DFT results

At the DFT (r2SCAN) level, a film, in (100) orientation, of MnFeB₂ (around 7 Å in thickness, indices relative to the ordered structure's axes, outermost Fe exchanged for V) (remark: doubtful) shows a vacuum work function of 4.43 eV.

At the DFT (LDA) level, a film, in (0001) orientation, of tantalum digermanide (TaGe₂) (with a thickness of about 9 Å) shows a vacuum work function of 4.61 eV.